Computed values

| crystal | symmetry | method | remark | mixing energy relative to Sc2AlIn3N6 and Sc2AlGa3N6 in the C2/m structure [meV/atom] |
|---|---|---|---|---|
| monoclinic GaIn2AlSc2N6 | C2 | r2SCAN+rVV10 | doubtful: it includes the strain energy of another functional's geometry | 20.06 |